Formula, Symmetry, System, lab value, Method, Result
calcium yttrium sulfide (Ca2YS3), #164, -, -, DFT (LDA), density of electronic states g(E) within roughly 0.2 eV on either side of the Fermi level 0.210 states/eV per atom
Ti4C2SiSn, P-6m2, -, -, DFT-r2SCAN, density of electronic states g(E) within roughly 0.2 eV on either side of the Fermi level 0.395 states/eV per atom
zirconium titanium silicide (ZrTiSi), #69, -, -, DFT-r2SCAN, density of electronic states g(E) within roughly 0.2 eV on either side of the Fermi level 0.588 states/eV per atom; intraband plasma frequency ωp (isotropic average) 3.119 eV; orientationally averaged ρλ figure of merit 19.22 10⁻¹⁶ Ω m²
GaAl3AsBi3, P3m1, -, -, optB88-vdW, density of electronic states g(E) within roughly 0.2 eV on either side of the Fermi level 0.079 states/eV per atom
SrCuGa intermetallic, #194, -, -, r2SCAN+D3(BJ)-ATM, density of electronic states g(E) within roughly 0.2 eV on either side of the Fermi level 0.775 states/eV per atom
Hf3TiCN3, Amm2, -, -, DFT-PBEsol, density of electronic states g(E) within roughly 0.2 eV on either side of the Fermi level 0.297 states/eV per atom
HfSn2 intermetallic, #140, -, -, DFT-r2SCAN, density of electronic states g(E) within roughly 0.2 eV on either side of the Fermi level 0.452 states/eV per atom
FeNi4, Immm, -1.5% biaxial strain in the (100) plane, -, DFT-HSE06, density of electronic states g(E) within roughly 0.2 eV on either side of the Fermi level 0.291 states/eV per atom; spin polarization near the Fermi level -28.07 %; highest spin moment of any atom 3.373 μ_B; strain energy 0.895 meV atom⁻¹; average in-plane stress (tensile positive) -4.041 GPa
Ti4NO, #10, cell parameters taken from Ti4CO, -, DFT-HSE06, density of electronic states g(E) within roughly 0.2 eV on either side of the Fermi level 0.282 states/eV per atom
zirconium niobium tungsten carbide (ZrNbW2C2), #6, -, -, DFT-HSE06, density of electronic states g(E) within roughly 0.2 eV on either side of the Fermi level 0.314 states/eV per atom
L10 NiFe, P4/mmm, +3.6% shear strain between [001] and [100], "unstrained Fe0.5Ni0.5 (alloy, Fm-3m): ordered moment = 2.54 μB (single crystal, for Fe, 300 K, disordered, neutron scattering)", HISS, density of electronic states g(E) within roughly 0.2 eV on either side of the Fermi level 0.170 states/eV per atom; spin polarization near the Fermi level 17.62 %; highest spin moment of any atom 3.327 μ_B; strain energy -71.92 meV atom⁻¹; shear stress component 0.902 GPa
IrPdZnGa intermetallic, #216, -, -, r2SCAN+rVV10, density of electronic states g(E) within roughly 0.2 eV on either side of the Fermi level 0.365 states/eV per atom; average electron speed at the Fermi level 6.504 10⁵ m/s
zinc-blende Sn0.5Ge0.5, -, biaxially strained by -1.5% in the (110) plane, -, mBEEF, density of electronic states g(E) within roughly 0.2 eV on either side of the Fermi level 0.013 states/eV per atom; strain energy 5.915 meV atom⁻¹; average in-plane stress (tensile positive) -2.105 GPa
IrAl5 intermetallic, #47, -, -, DFT-r2SCAN, density of electronic states g(E) within roughly 0.2 eV on either side of the Fermi level 0.354 states/eV per atom; intraband plasma frequency ωp (isotropic average) 7.724 eV; orientationally averaged ρλ figure of merit 8.604 10⁻¹⁶ Ω m²
BaNiPF, #129, biaxially strained by -0.8% in the (001) plane, -, DFT-r2SCAN, density of electronic states g(E) within roughly 0.2 eV on either side of the Fermi level 0.384 states/eV per atom; strain energy 0.603 meV atom⁻¹; average in-plane stress (tensile positive) -0.823 GPa
NbCdI4, C2/m, -, -, DFT-r2SCAN, density of electronic states g(E) within roughly 0.2 eV on either side of the Fermi level 0.765 states/eV per atom